Calculated properties

TaAlO4 (space group No. 13), temperature: 300 by Boltzmann equation in PET-MAD, on a structure that the potential relaxed and DFT didn't => κ_C/(κ_P + κ_C) at room temperature (phonon BTE, ML potential) 4 %, τ_4ph⁻¹/τ_tot⁻¹ for heat-carrying phonons at room temperature (machine-learned potential, Boltzmann equation) 3 %, phonon MFP at 50% of cumulative κ_L at room temperature from the Boltzmann transport equation with an MLIP 34.6 nm
Sn2KF5 (space group No. 139), start: r²SCAN by G0W0@r2SCAN => minimum direct band gap E_g (G0W0 on r2SCAN) 5.56 eV, E_g,dir − E_g (G0W0 on r2SCAN) 0.00 eV
Pb2CaP2 (space group No. 194) by r2SCAN+rVV10 => total (electronic + ionic) dielectric constant 14.6
glaserite-type MoTl2O4 (space group No. 164) by r2SCAN meta-GGA => highest hole effective mass in any crystal direction 2.71 m0, splitting between the top two valence bands at the VBM 0.77 eV, minimum interband spacing to the next-higher band over near-edge electron states 0.14 eV, minimum splitting between the top two valence bands near the VBM 0.44 eV
CuLuBaSe3 (space group No. 63) by DFT (PBE) => lightest principal electron mass 0.318 m0, heaviest principal electron mass 0.925 m0, m*_DOS,e 0.64 m0, CB to CB+1 separation ΔE at the CBM k-point 0.81 eV, smallest principal effective mass of holes 0.368 m0, highest hole effective mass in any crystal direction 1.494 m0
TaHS2 (space group No. 194) by rev-vdW-DF2 => ρ 6.75 g cm⁻³, energy relative to competing phases -89 meV atom⁻¹
In6Cu5 (space group No. 123) by DFT (PBE) => heat of formation 0.10 eV per atom
Ta2Si2C3P2 (space group P-3m1) by r2SCAN+rVV10 => width of the photon-energy interval showing hyperbolic behaviour 0.00 eV, metric chroma (C*) 4, CIE 1976 lightness (L*) 70, a* 2, b* 3, minimum plasma frequency over polarization directions 0.73 eV
Sn4BaTe5 (space group No. 139) by r2SCAN meta-GGA => heat of formation -0.58 eV per atom
TiZr2Ca3O9 (space group No. 14) by r2SCAN meta-GGA => magnetic moment per atom 0.00 Bohr magnetons per atom
Na2ZrO3 (space group C2/m) by r2SCAN+rVV10 => volume 12.3 Å3/atom
SrCaGa6 (space group I-4m2) by r2SCAN+rVV10 => largest principal value of the plasma frequency tensor 4.47 eV, plasma frequency spread Δω_p (max − min) 3.33 eV
PtGe2O6 (space group No. 162) by r2SCAN meta-GGA => volume 9.7 Å3/atom
Cd5Te4Cl2 (space group No. 137) by r2SCAN+rVV10 => effective mass of electrons 0.14 m0
Hg3Sb2F12 (space group P-1) by r2SCAN+D4 => heat of formation -2.08 eV per atom
TiYO2N (space group No. 194) by r2SCAN+rVV10 => heat of formation -3.07 eV per atom
CaZnS4C4N4 (space group No. 2) by DD-r2SCANH with spin-orbit coupling => calculated E_gap 6.30 eV
Li2O2 (space group No. 189) by r2SCAN meta-GGA => ρ 2.37 g cm⁻³, energy relative to competing phases 14 meV atom⁻¹, cohesion energy 3.72 eV per atom; vs measured: Li2O2 (P63/mmc): density 2.31 g/cm³
NaOH (space group Pmn21) by r2SCAN meta-GGA => magnetic moment per atom 0.00 Bohr magnetons per atom
Ac2RuZn (space group Amm2) by r2SCAN meta-GGA => calculated E_gap 0.00 eV
Al3Pd2Y (space group No. 191) by r2SCAN meta-GGA => ρ 6.07 g cm⁻³, energy relative to competing phases -35 meV atom⁻¹, cohesion energy 4.75 eV per atom, total DOS at the Fermi energy 0.37 per eV per atom
InThLa2 (space group No. 123) by PBEsol with the coupling to phonons => Sommerfeld constant γ 33.58 mJ/(mol K²)
Li3BrCl2 (space group P-3m1) by r2SCAN meta-GGA => ρ 2.63 g cm⁻³, energy relative to competing phases 11 meV atom⁻¹, cohesion energy 3.39 eV per atom
GeBrCl (space group No. 62) by r2SCAN meta-GGA => high-frequency relative permittivity 4.65